Computed values

formula, case, functional, remark, mean tilt of the tails from the surface normal [degrees]
hydrogen-terminated silicon (110) surface with a single hydrogen atom on every outermost silicon atom, "ordered monolayer of the alkyne C10H18 (Si-H* + R-C≡CH → Si-CH=CHR*, R = octyl), molecular coverage 3.19 nm⁻², 2 per periodic cell", rev-vdW-DF2, this kind of calculation missed its lab check; such tilts were far too large, 56.5
"bare tetragonal SrTiO3(001), TiO2-ended", "ordered monolayer of the phosphonic acid C8H19O3P (R-PO(OH)2 → RPO3H* + H*, R = octyl, H* on a surface anion), molecular coverage 4.95 nm⁻², 3 per periodic cell", rev-vdW-DF2, "this kind of calculation missed its lab check; such tilts were far too large; a proton has passed between the heads, so the equation gives their average form", 28.3
bare α-Al2O3(1-102) slab, "ordered monolayer of C6H6O (R-OH → RO* + H*, R = phenyl, H* on a surface anion), molecular coverage 4.11 nm⁻², 2 per periodic cell", rev-vdW-DF2, this kind of calculation missed its lab check; such tilts were far too large, 35.5
bare rutile TiO2(110), "ordered monolayer of the carboxylic acid C13H23F3O2 (R-COOH → RCOO* + H*, R = 12,12,12-trifluorododecyl, H* on a surface anion), 3.92 molecules per nm², 3 per cell", rev-vdW-DF2, "this kind of calculation missed its lab check; sensitive to the slab's thickness; such tilts were far too large; not every molecule is bonded to the surface; protons moved, so the layer isn't quite the equation's product", 42.7
pristine (-111) facet of monoclinic-phase ZrO2, "ordered monolayer of the carboxylic acid C12H25NO2 (R-COOH → RCOO* + H*, R = 11-aminoundecyl, H* on a surface anion), molecular coverage 4.51 nm⁻², 2 per periodic cell", rev-vdW-DF2, this kind of calculation missed its lab check; such tilts were far too large, 42
bare Co(0001), "ordered monolayer of the thiol C12H10S (R-SH → RS* + ½ H2, R = biphenyl-4-yl), 4.76 molecules per nm², 2 per cell", rev-vdW-DF2, this kind of calculation missed its lab check; such tilts were far too large, 12.5
clean MgO(100), "ordered monolayer of the carboxylic acid C11H5F17O2 (R-COOH → RCOO* + H*, R = 1H,1H,2H,2H-perfluorodecyl, H* on a surface anion), molecular coverage 3.79 nm⁻², 2 per periodic cell", rev-vdW-DF2, this kind of calculation missed its lab check; such tilts were far too large, 25
clean β-Ga2O3(010), "ordered monolayer of C6H6O (R-OH → RO* + H*, R = phenyl, H* on a surface anion), molecular coverage 4.37 nm⁻², 3 per periodic cell", rev-vdW-DF2, this kind of calculation missed its lab check; such tilts were far too large, 19
bare Mo(110), "ordered monolayer of the sulfonic acid C6H6O3S (R-SO3H → RSO3* + ½ H2, R = phenyl), 4.09 molecules per nm², 2 per cell", rev-vdW-DF2, this kind of calculation missed its lab check; such tilts were far too large, 5.5
"bare CoSi2(111), ending in a Si-Co-Si trilayer", "ordered monolayer of the carboxylic acid C7H6O2 (R-COOH → RCOO* + ½ H2, R = phenyl), molecular coverage 4.1 nm⁻², 2 per periodic cell", rev-vdW-DF2, this kind of calculation missed its lab check; such tilts were far too large, 6
clean RuO2(110), "ordered monolayer of the phosphonic acid C12H27O3P (R-PO(OH)2 → RPO3H* + H*, R = dodecyl, H* on a surface anion), molecular coverage 5.1 nm⁻², 2 per periodic cell", rev-vdW-DF2, "this kind of calculation missed its lab check; r2SCAN+rVV10's magnetism here may be an artefact; such tilts were far too large; not every molecule is bonded to the surface; protons moved, so the layer isn't quite the equation's product; without spin, though the layer may be magnetic", 25
clean GaN(10-10), "ordered monolayer of the carboxylic acid C7H6O2 (R-COOH → RCOO* + H*, R = phenyl, H* on a surface anion), molecular coverage 4.06 nm⁻², 2 per periodic cell", rev-vdW-DF2, this kind of calculation missed its lab check; such tilts were far too large, 31
clean RuAl(110), "ordered monolayer of the phosphonic acid C12H24F3O3P (R-PO(OH)2 → RPO3H* + ½ H2, R = 12,12,12-trifluorododecyl), molecular coverage 3.19 nm⁻², 2 per periodic cell", rev-vdW-DF2, this kind of calculation missed its lab check; r2SCAN+rVV10's magnetism here may be an artefact; such tilts were far too large, 56
clean TiN(100), "ordered monolayer of the alcohol C12H26O (R-OH → RO* + ½ H2, R = dodecyl), molecular coverage 4.48 nm⁻², 2 per periodic cell", rev-vdW-DF2, this kind of calculation missed its lab check; such tilts were far too large, 37.5
bare SnO2(110) in the rutile structure, "ordered monolayer of the phosphonic acid C12H24F3O3P (R-PO(OH)2 → RPO3H* + H*, R = 12,12,12-trifluorododecyl, H* on a surface anion), molecular coverage 3.11 nm⁻², 2 per periodic cell", rev-vdW-DF2, "this kind of calculation missed its lab check; sensitive to the slab's thickness; such tilts were far too large; a proton has passed between the heads, so the equation gives their average form", 55.5
pristine Rh(111), "ordered monolayer of the thiol C12H23F3S (R-SH → RS* + ½ H2, R = 12,12,12-trifluorododecyl), molecular coverage 4.6 nm⁻², 2 per periodic cell", rev-vdW-DF2, this kind of calculation missed its lab check; such tilts were far too large, 36
clean h-La2O3(0001) surface, "ordered monolayer of the phosphonic acid C6H7O3P (R-PO(OH)2 → RPO3H* + H*, R = phenyl, H* on a surface anion), molecular coverage 4.99 nm⁻², 2 per periodic cell", rev-vdW-DF2, "this kind of calculation missed its lab check; such tilts were far too large; protons moved, so the layer isn't quite the equation's product; includes a rearrangement of the surface", 17
pristine (10-10) surface of wurtzite ZnO, "ordered monolayer of the phosphonic acid C11H23O3P (R-PO(OH)2 → RPO3H* + H*, R = undec-10-enyl, H* on a surface anion), molecular coverage 3.98 nm⁻², 2 per periodic cell", rev-vdW-DF2, "this kind of calculation missed its lab check; such tilts were far too large; a proton has passed between the heads, so the equation gives their average form", 45
bare Re(0001), "ordered monolayer of the thiol C12H26S (R-SH → RS* + ½ H2, R = dodecyl), 4.36 molecules per nm², 2 per cell", rev-vdW-DF2, this kind of calculation missed its lab check; such tilts were far too large, 39.5
"bare θ-TaN(0001), ending in Ta", "ordered monolayer of the carboxylic acid C7H6O2 (R-COOH → RCOO* + ½ H2, R = phenyl), 4.48 molecules per nm², 2 per cell", rev-vdW-DF2, "this kind of calculation missed its lab check; such tilts were far too large; a carboxylate has bent over, and binds through its carbon too; a packing with broken molecules is lower, so the layer may not last", 20